Computed values

Calculations on the gas-phase dissociation WHEt5⁻ (rearranged) → WHEt4 + C2H5⁻ with ωB97M-V//ωB97X-D3(BJ) (remark: not checked against measurements) yield a fragmentation energy at 0 K of 3.01 eV.
Calculations on Al-site Re in cubic RuAl intermetallic (space group Pm-3m) (Δμi ≤ 0 and vacancy E_f ≥ 0 as the only bounds on the rich limits, no limits from other compounds) with r2SCAN meta-GGA (remark: not checked against measurements) yield a Re impurity formation energy in the Ru-rich limit, referenced to bulk Re of -0.54 eV and a Re impurity formation energy in the Al-rich limit, referenced to bulk Re of 0.88 eV.
Calculations on one C atom on free-standing graphene with a divacancy rebuilt as three pentagons and three heptagons with r2SCAN+rVV10 (remark: r2SCAN+rVV10 missed the one such barrier measured; bonds of the sheet break open; may not be converged; only between two bound sites, not for getting free; leaving the opening costs more; changing places with one of the sheet's atoms may be far easier) yield an activation energy for crossing the sheet from the site where it lands of 0.36 eV.
With rev-vdW-DF2, we obtain for AlI₃ on N(CH₃)₂-covered, Al-terminated Al₃Ti(110) (N(CH₃)₂ coverage 3.6 nm⁻²) (supercell area of 1.4 nm²) (remark: the layer rearranges into a higher form than its reference, and a lower one may exist) a work-function difference between the surface with and without the adsorbate of 0.86 eV and an upper end of the adsorbate's harmonic vibrational spectrum of 272 cm⁻¹.